Calculated properties

Q: What does HSE give for the AlIrRhZn (110) surface (F-43m, No. 216) (t_film = 4.2 Å)?
A: The DOS within ~0.2 eV of E_F is 0.381 states/eV per atom.

Q: What does HSE give for the (001) surface of HfTi4C2N3 (C2/m) (19.3 Å film) (remark: doubtful: it includes the strain energy of another functional's geometry)?
A: The E_surf is 2.50 J m⁻².